First-principles data

Ti$_{2}$Ru$_{3}$RhAl$_{2}$ [Pmm2], Fe$_{\mathrm{Ru}}$ (next to 2 Al, 2 Rh, 4 Ru and 6 Ti), site fraction 1/12 by r2SCAN => substitutional energy 1.3 eV
okayamalite (Ca$_{2}$B$_{2}$SiO$_{7}$) by TASK => computed largest E$_{g}$ near the Fermi energy 8.345 eV, computed energy separation between the highest filled and lowest empty states 8.345 eV
MgZr$_{2}$Pt [P4mm] by r2SCAN-L (remark: doubtful: it includes the strain energy of another functional's geometry) => heat of formation -0.5 eV atom⁻¹
In$_{3}$Ga$_{2}$P$_{5}$ [Cm], Cd$_{\mathrm{In}}$ (site 1 of 3), site fraction 1/9 by PET-OMat-S (machine-learned potential) => substitutional energy 0.6 eV
MgCdS2 [Cm] by HSE06 => shortest interatomic distance 2.444 Å
TiNi$_{12}$ [I4/mmm], Co$_{\mathrm{Ni}}$ (12-fold site), site fraction 1/24 by r2SCAN => density of electronic states g(E) within roughly 0.4 eV on either side of the Fermi level 1.246 states/eV per atom, spin polarization near the Fermi level -62.33 %, net magnetic moment of the simulation cell (spin only) 13.35 μ_B, maximum local spin moment 1.936 μ_B
La$_{2}$YSb$_{2}$ [P4/mbm], Ga$_{\mathrm{Sb}}$, site fraction 1/16 by HSE06 => substitutional energy 1.3 eV
SrN [C2/m], (110) surface, 9.0 Å film by LDA => workfunction 2.4 eV